Calculated properties

| formula | symmetry | system | method | remark | result |
|---|---|---|---|---|---|
| InLa2Pt4Si3 | C222, no. 21 | Zn(Si) (4-fold site), 1 in 9 | vdW-DF | - | density of states within about 0.4 eV of the Fermi energy 0.540 states/eV per atom |
| Ca4Ni | R-3m, no. 166 | Cu(Ni), 1 in 7 | r2SCAN+rVV10 | - | density of states within about 0.4 eV of the Fermi energy 0.701 states/eV per atom |
| Ag4CuIn3 | P3m1, no. 156 | - | DFT (r2SCAN) | - | density of states within about 0.4 eV of the Fermi energy 0.279 states/eV per atom |
| La3Pt4Ga4 | Immm | - | hybrid DFT (HSE06) | - | density of states within about 0.4 eV of the Fermi energy 0.548 states/eV per atom |
| Ag7Al | Fm-3m, no. 225 | Ge(Al), 1 in 4 | hybrid DFT (HSE06) | - | density of states within about 0.4 eV of the Fermi energy 0.205 states/eV per atom |
| D019 Fe3Ga | P63/mmc | As substituting for Ga, 1 in 6 | rMS-RPBEl | - | density of states within about 0.4 eV of the Fermi energy 0.624 states/eV per atom; spin polarisation of the electronic states near the Fermi level -31.51 %; total magnetic moment per cell 42.39 μB; largest local spin magnetic moment μ_spin 2.419 μB |
| Hf4GaSnN2 | P-6m2 | Zr substituting for Hf (site 2 of 2), 1 in 16 | DFT (PBEsol) | doubtful | density of states within about 0.4 eV of the Fermi energy 0.353 states/eV per atom |
| B20 PtAl | P213 | Co substituting for Pt, 1 in 32 | N12 | doubtful | density of states within about 0.4 eV of the Fermi energy 0.244 states/eV per atom |
| EuPt2 | Fd-3m | Fe substituting for Pt, 1 in 16 | hybrid DFT (HSE06) | doubtful | density of states within about 0.4 eV of the Fermi energy 0.506 states/eV per atom |
| Ni3P | P1, no. 1 | Cl(P), 1 in 8 | hybrid DFT (HSE06) | - | density of states within about 0.4 eV of the Fermi energy 0.360 states/eV per atom |
| Ba4GeZn3 | Pmm2, no. 25 | Zn(Ge)[0], 32-atom cell | r2SCAN+SOC | - | density of states within about 0.4 eV of the Fermi energy 0.829 states/eV per atom |
| AlCuGa4 | I4/mcm, no. 140 | - | DFT (PBEsol) | - | density of states within about 0.4 eV of the Fermi energy 0.321 states/eV per atom |
| β-N3U2 | - | Zr(U), 1 in 12 | PBEsol+SOC | - | density of states within about 0.4 eV of the Fermi energy 1.209 states/eV per atom; total magnetic moment per cell 12.64 μB; largest local spin magnetic moment μ_spin 1.189 μB; maximum absolute m_orb over all atomic sites 1.258 μB |
| Ta2Ir2Au | P4/mbm | Ti substituting for Ta, 12.5% Ti | vdW-DF3-opt2 | - | density of states within about 0.4 eV of the Fermi energy 0.618 states/eV per atom |
| Ag2Au7Cu | Pm, no. 6 | - | DFT (r2SCAN) | - | density of states within about 0.4 eV of the Fermi energy 0.258 states/eV per atom |
| Ba6Bi2Ga | P-62m, no. 189 | - | DFT (r2SCAN) | - | density of states within about 0.4 eV of the Fermi energy 1.006 states/eV per atom |
| Ca2Pd2Si | Fdd2, no. 43 | Sc(Ca), 1 in 12 | r2SCAN+rVV10 | - | density of states within about 0.4 eV of the Fermi energy 0.447 states/eV per atom |
| NbO6Pb2Ti | Fm-3m, no. 225 | Bi(Pb), 1 in 8 | SCAN+rVV10 | - | density of states within about 0.4 eV of the Fermi energy 0.355 states/eV per atom |
| ScGe3 | Cmcm | neutral Ge vacancy (site 2 of 3), 32-atom cell | DFT (r2SCAN) | - | density of states within about 0.4 eV of the Fermi energy 0.365 states/eV per atom |
| Mg2Pt3Ta | P4/mmm, no. 123 | Zn(Mg), 1 in 8 | DFT (PBEsol) | - | density of states within about 0.4 eV of the Fermi energy 0.415 states/eV per atom |
| MgRhZn | I4mm, no. 107 | Li(Mg), 1 in 9 | hybrid DFT (HSE06) | - | density of states within about 0.4 eV of the Fermi energy 0.212 states/eV per atom |
| As3In8N5 | P3m1, no. 156 | - | r2SCAN+SOC | - | density of states within about 0.4 eV of the Fermi energy 0.084 states/eV per atom |
| PuO | R-3m | neutral Pu interstitial, 28-atom cell | DFT (PBEsol) | doubtful | density of states within about 0.4 eV of the Fermi energy 1.923 states/eV per atom; spin polarisation of the electronic states near the Fermi level 6.57 % |
| IrMoRhW | Pmmm, no. 47 | Mn(Rh), 1 in 8 | DFT (PBEsol) | - | density of states within about 0.4 eV of the Fermi energy 0.610 states/eV per atom; spin polarisation of the electronic states near the Fermi level -4.85 %; total magnetic moment per cell 1.536 μB; largest local spin magnetic moment μ_spin 1.550 μB |
| Al4CoPt3 | Im-3m, no. 229 | - | DFT (r2SCAN) | - | density of states within about 0.4 eV of the Fermi energy 0.278 states/eV per atom; spin polarisation of the electronic states near the Fermi level -0.50 %; G_VRH 58.88 GPa; E_Hill 160.5 GPa; largest local spin magnetic moment μ_spin 1.536 μB; excess enthalpy over a mechanical mixture of Pm-3m CoAl and Pm-3m PtAl -16.16 meV per atom |
| ordered ZrTiGe0.5Si0.5 | P4mm, no. 99 | - | DFT (LDA) | - | density of states within about 0.4 eV of the Fermi energy 0.842 states/eV per atom |
| La2CoPdC | P4/mmm | Ag substituting for Pd, 1 in 6 | DFT (r2SCAN) | - | density of states within about 0.4 eV of the Fermi energy 0.514 states/eV per atom |
| Nb2AlC MAX phase | P63/mmc | S substituting for C, 1 in 8 | DFT (PBEsol) | - | density of states within about 0.4 eV of the Fermi energy 0.401 states/eV per atom |
| AlCNOTi4 | Imm2, no. 44 | - | HSEsol | - | density of states within about 0.4 eV of the Fermi energy 0.217 states/eV per atom |
| C8Ta5Zr3 | C2/m, no. 12 | Vac(Ta)[0] (site 3 of 3), 48-atom cell | DFT (PBEsol) | - | density of states within about 0.4 eV of the Fermi energy 0.295 states/eV per atom |
| AlIr7 | Immm, no. 71 | - | BEEF-vdW | - | density of states within about 0.4 eV of the Fermi energy 0.832 states/eV per atom |
| Au2Cu3Pd3 | Pmmm, no. 47 | Pt(Pd) (site 2 of 3), 1 in 12 | DFT (PBEsol) | - | density of states within about 0.4 eV of the Fermi energy 0.566 states/eV per atom |